- TiGaF6 (R-3), cobalt at the titanium position (Co_Ti), substitution level 1/4: PBEsol electronic density of states near the Fermi level (within about 0.4 eV) 0.434 states/eV per atom, spin polarisation in the vicinity of the Fermi level 50.54 %, total spin moment m_s of the cell 4.928 Bohr magnetons, maximum site-projected spin moment 2.609 Bohr magnetons
- TiCr2 (Fd-3m): PBEsol electronic density of states near the Fermi level (within about 0.4 eV) 0.660 states/eV per atom
- α-Ta2C (P-3m1), S substituting for C, 1 in 9: rev-vdW-DF2 electronic density of states near the Fermi level (within about 0.4 eV) 0.341 states/eV per atom
- Y2AgCu4Ga3 (P-4m2), neutral Ga vacancy (5-fold site), 30-atom cell: r2SCAN electronic density of states near the Fermi level (within about 0.4 eV) 0.505 states/eV per atom
- W4MoO12 (I4/mmm), V substituting for W, 1 in 8: r2SCAN electronic density of states near the Fermi level (within about 0.4 eV) 0.286 states/eV per atom, spin polarisation in the vicinity of the Fermi level 11.87 %, maximum site-projected spin moment 1.241 Bohr magnetons
- chromium (Im-3m), platinum on a lattice site (Pt_Cr), substitution level 1/32: optB86b-vdW (remark: doubtful: the run may have ended in a false, metastable or unconverged electronic or spin state) electronic density of states near the Fermi level (within about 0.4 eV) 0.893 states/eV per atom, total spin moment m_s of the cell 0.001 Bohr magnetons, maximum site-projected spin moment 0.000 Bohr magnetons
- 1T-platinum diselenide, neutral oxygen interstitial (O_i), 27-atom host supercell: r²SCAN+D3(BJ)-ATM electronic density of states near the Fermi level (within about 0.4 eV) 0.139 states/eV per atom
- Y4PtSe2S (P2/m): N12 electronic density of states near the Fermi level (within about 0.4 eV) 0.554 states/eV per atom
- Mn5Si3-type Zr5Si3 (P63/mcm), Ga substituting for Si, 1 in 12: r2SCAN electronic density of states near the Fermi level (within about 0.4 eV) 0.478 states/eV per atom
- Ti4ZnGa11 (P4mm): HSE06 electronic density of states near the Fermi level (within about 0.4 eV) 0.233 states/eV per atom, Hill shear modulus 74.91 GPa, VRH Young's modulus 183.6 GPa, c11 218.2 GPa, c12 68.57 GPa, c13 54.70 GPa
- Mg3CuS2Te2 (C2): TM electronic density of states near the Fermi level (within about 0.4 eV) 0.454 states/eV per atom
- Mg2YSnN (P4/mmm): mBEEF electronic density of states near the Fermi level (within about 0.4 eV) 0.084 states/eV per atom
- YbCoIn5 (P4/mmm), tin at the indium position (Sn_In) (12-fold site), substitution level 1/20: r2SCAN (remark: doubtful: the average over energy may be far from the value at the Fermi level itself, and can even change the other way) electronic density of states near the Fermi level (within about 0.4 eV) 1.264 states/eV per atom
- CaAu2GaAl (P4/nmm), neutral Al vacancy, 30-atom cell: HSE06 electronic density of states near the Fermi level (within about 0.4 eV) 0.367 states/eV per atom
- ScHfTi2Sb2 (I4mm), tantalum at the titanium position (Ta_Ti), substitution level 1/10: r2SCAN electronic density of states near the Fermi level (within about 0.4 eV) 0.739 states/eV per atom
- BaFe2Al9 (P6/mmm): HISS electronic density of states near the Fermi level (within about 0.4 eV) 0.441 states/eV per atom
- Sc3GaN (Pm-3m), neutral N-on-Ga antisite, 35-atom cell: HISS electronic density of states near the Fermi level (within about 0.4 eV) 0.437 states/eV per atom
- LaZr4Se8 (R-3m): HSE06 electronic density of states near the Fermi level (within about 0.4 eV) 0.332 states/eV per atom
- Zr2TiMoC4 (R3m), neutral C interstitial, 32-atom cell: HSE06 electronic density of states near the Fermi level (within about 0.4 eV) 0.175 states/eV per atom
- Ru3CoNi2Al6 (I4/mmm), neutral Co-on-Ru antisite (site 2 of 2), 24-atom cell: r2SCAN electronic density of states near the Fermi level (within about 0.4 eV) 0.308 states/eV per atom
- TiMo2Si5Ge (C2): PBEsol electronic density of states near the Fermi level (within about 0.4 eV) 0.379 states/eV per atom, enthalpy of mixing ΔH_mix from the C222 end members TiMo2Ge6 and TiMo2Si6 12.78 meV atom⁻¹
- PtTe (R-3m), germanium at the platinum position (Ge_Pt), substitution level 1/14: r2SCAN electronic density of states near the Fermi level (within about 0.4 eV) 0.449 states/eV per atom
- Nb2VW (P4/mmm), neutral niobium vacancy defect (Va_Nb), 32-atom host supercell: HSE06 (remark: not the ground state; doubtful) electronic density of states near the Fermi level (within about 0.4 eV) 0.962 states/eV per atom
- Ni6AuZn5 (P2/m), neutral zinc vacancy defect (v_Zn) (next to 2 Au, 8 Ni and 2 Zn), 24-atom host supercell: LDA electronic density of states near the Fermi level (within about 0.4 eV) 0.626 states/eV per atom